Tb2Se3 (No. 70) by r²SCAN+rVV10 (remark: 4f moments left out) -> net magnetization 0.00 μB/atom
Sr5Ni8Co10O36 (P-1) by r²SCAN+U -> net magnetization 0.00 μB/atom
Cu5Si (No. 4) by r²SCAN -> net magnetization 0.00 μB/atom
Na3LiF4 (Pm-3m) by r²SCAN -> net magnetization 0.00 μB/atom
BaSrCdTe3 (Pnma) by r²SCAN+rVV10 -> net magnetization 0.00 μB/atom
ThTe3 (No. 11) by r²SCAN+D4 -> net magnetization 0.00 μB/atom
tetradymite-type Sb2Te2Se (R-3m) by optB86b-vdW -> net magnetization 0.00 μB/atom
BaSr2(O2)3 (C2/m) by r²SCAN -> net magnetization 0.00 μB/atom
CaCoN (P42/mmc) by r²SCAN -> net magnetization 0.00 μB/atom
MgHfSe3 (R-3) by r²SCAN -> net magnetization 0.00 μB/atom
Ba24Sb7(BO3)8Cl (No. 8) by HSEsol -> net magnetization 0.00 μB/atom
Ir5Si3 (No. 166) by MS2 -> net magnetization 0.00 μB/atom
CaNiGe2 (Cmcm) by r²SCAN -> net magnetization 0.00 μB/atom
Na3SbO (No. 4) by r²SCAN+rVV10 -> net magnetization 0.00 μB/atom
CsPt2Sn (No. 59) by r²SCAN -> net magnetization 0.00 μB/atom
Mg2Rh (I4/mmm) by r²SCAN+rVV10 -> net magnetization 0.00 μB/atom
Nd3AlBr3 (No. 221) by r²SCAN+rVV10 (remark: 4f moments left out) -> net magnetization 0.00 μB/atom
Zr2SnO6 (No. 136) by HSE -> net magnetization 0.00 μB/atom
Sb2Se3 (No. 12) by HSE06+D3 -> net magnetization 0.00 μB/atom
Mg5Tl2In12Si5Sb2As2P20 (No. 5) by r²SCAN -> net magnetization 0.00 μB/atom
AgIn3Sb2Te2 (No. 115) by HSE06+D3 -> net magnetization 0.00 μB/atom
CsRbIn2S4 (No. 15) by r²SCAN -> net magnetization 0.00 μB/atom
Ba3ScBi3 (Cmce) by r²SCAN+rVV10 -> net magnetization 0.00 μB/atom
α-quartz SiO2 (P3221) by r²SCAN+U -> net magnetization 0.00 μB/atom
Ta3Fe4AlSb2 (No. 156) by r²SCAN -> net magnetization 0.00 μB/atom
Pd7Sc2Nb12Mo8Se8S32 (No. 160) by r²SCAN -> net magnetization 0.00 μB/atom
ThCr2Si2-type LuIr2Si2 (I4/mmm) by r²SCAN -> net magnetization 0.00 μB/atom
Os7Si8 (R3) by r²SCAN -> net magnetization 0.00 μB/atom
LaTiN2 (P4/nmm) by r²SCAN -> net magnetization 0.00 μB/atom
NbRuW17S35 (No. 156) by r²SCAN+rVV10 (remark: the magnetic order is undecided) -> net magnetization 0.05 μB/atom
RbHf3NbN5 (No. 160) by r²SCAN -> net magnetization 0.00 μB/atom
MnAl31O47F (No. 1) by r²SCAN (remark: the magnetic order is undecided) -> net magnetization 0.06 μB/atom